Calculated properties

YVO2(SeO3)2 [Aem2]
functional: r2SCAN+rVV10
magnetic moment per atom: 0.00 μB per atom

Nb5Si3 [P63/mcm]
functional: r2SCAN meta-GGA
magnetic moment per atom: 0.00 μB per atom

SnS2 [Pa-3]
functional: r2SCAN+rVV10
magnetic moment per atom: 0.00 μB per atom

La10MgTi7O30 [P3]
functional: HSE06 hybrid DFT
magnetic moment per atom: 0.00 μB per atom

NbCl4 [C2/m]
functional: r2SCAN+rVV10
magnetic moment per atom: 0.00 μB per atom

SrCu2O2 [I41/amd]
functional: r2SCAN meta-GGA
magnetic moment per atom: 0.00 μB per atom

MgHg4Te5 [R3m]
functional: r2SCAN+rVV10
magnetic moment per atom: 0.00 μB per atom

bilayer manganite Sr2NdMn2O7
functional: r2SCAN meta-GGA
remark: 4f moments left out; the magnetic order is undecided
magnetic moment per atom: 0.58 μB per atom

TiV15O24 [P1]
functional: r2SCAN+U
remark: the magnetic order is undecided
magnetic moment per atom: 0.12 μB per atom

Na3B3As2O9 [P21/c]
functional: r2SCANh
magnetic moment per atom: 0.00 μB per atom

Sr2Co(BO3)2 [C2/m]
functional: r2SCAN+U
magnetic moment per atom: 0.00 μB per atom

Ba3MoN3 [P63/m]
functional: r2SCAN meta-GGA
magnetic moment per atom: 0.00 μB per atom

Fe5(PO4)4 [P-1]
functional: r2SCAN+U
remark: the magnetic order is undecided
magnetic moment per atom: 0.08 μB per atom

GePN3 [Cc]
functional: HSE06 hybrid DFT
magnetic moment per atom: 0.00 μB per atom

Tl2Mn2O7 [Fd-3m]
functional: r2SCAN meta-GGA
remark: the magnetic order is undecided
magnetic moment per atom: 0.55 μB per atom
measured: saturation moment per atom = 0.498 μB (pyrochlore)

Nb3B3C [Cmcm]
functional: r2SCAN meta-GGA
magnetic moment per atom: 0.00 μB per atom

ScCrC2 [P63/mmc]
functional: r2SCAN meta-GGA
magnetic moment per atom: 0.00 μB per atom

BaSO4 [Pnma]
functional: r2SCAN+rVV10
magnetic moment per atom: 0.00 μB per atom

Nd2InGa2 [P4/mbm]
functional: r2SCAN+rVV10
remark: 4f moments left out
magnetic moment per atom: 0.00 μB per atom

β-PbO [Pbcm]
functional: rev-vdW-DF2
magnetic moment per atom: 0.00 μB per atom

Sc5WRu6 [Cmmm]
functional: r2SCAN meta-GGA
magnetic moment per atom: 0.00 μB per atom

cubic BAs [F-43m]
functional: GGA-PBEsol
magnetic moment per atom: 0.00 μB per atom

CaZrGeO5 [P-1]
functional: r2SCAN meta-GGA
magnetic moment per atom: 0.00 μB per atom

ThZr2Co9 [R-3m]
functional: r2SCAN meta-GGA
magnetic moment per atom: 0.86 μB per atom